DFT results

At the MACE-MPA-0 (machine-learned potential) level, α-WSi2(001) (slab thickness = 3.9 Å) shows a surface energy γ of 2.22 J m-2. According to DFT-PBE, Cu6Ni(100) in C2/m, monoclinic (slab thickness = 8.4 Å) has a surface energy γ of 1.52 J m-2. According to DFT (r2SCAN), the (10-11) surface of GeSb2Te4 in R-3m (11.0 Å film) has a surface energy γ of 0.19 J m-2. Experimentally, GeS2 (phase not stated) has a formation enthalpy of -125.4 kJ/mol (298 K). At the r2SCAN+D3(BJ) level, tetragonal GeS2 in I-42d, tetragonal (remark: doubtful: it includes the strain energy of another functional's geometry) shows a formation energy of -0.46 eV/atom. At the PET-MAD-S 1.6 (machine-learned potential) level, Sn substituting for Al (Sn_Al) (site 2 of 4) in Al4TaTi in Imma, orthorhombic (substitution level 1/16) shows a ΔE_sub of 1.24 eV. At the DFT-PBE level, a (100) film of HfO2 (about 9 Å thick) shows an ionization potential of 5.03 eV. At the rSCAN level, Cl substituting for O (Cl_O) (site 5 of 6) in Ti2HfBa3O9 in Pmm2, orthorhombic (substitution level 1/18) (remark: doubtful: it includes the strain energy of another functional's geometry) shows a ΔE_sub of 4.32 eV. According to DFT-PBE, InTe in Fm-3m has an electronic density of states near the Fermi level (within about 0.4 eV) of 0.464 states/eV per atom.